- Sn2Ge3Se6 [C2, monoclinic]: HSE06 mixing energy relative to Sn5Se6 and Ge5Se6 in the C2/m structure -17.75 meV/atom